Computed values

crystal  space group  system  theory  result
GaO3Y  P6_3/mmc  at 3 GPa  GGA-PBE  calculated smallest direct gap 3.113 eV
ordered Hf0.5Zr0.25Ti0.25S2  P2/m  +3% [010] uniaxial strain  PET-OMat-S+D3(BJ) (machine-learned potential)  volume 21 Å³ per atom